Calculated properties

Calculations on a Si vacancy near the interface of nitrided SiO2 on the polar faces of 4H-SiC (1.3 Å into the 4H-SiC from interface 2, the C face, (000-1), of 4H-SiC against nitrided SiO2, at a site bonded to 2 C + 2 N) with HSE (remark: one site in one model; this method missed its lab check) yield an isotropic C-13 hyperfine coupling of the atom with the largest spin density, charge state -3 of 163.8 MHz.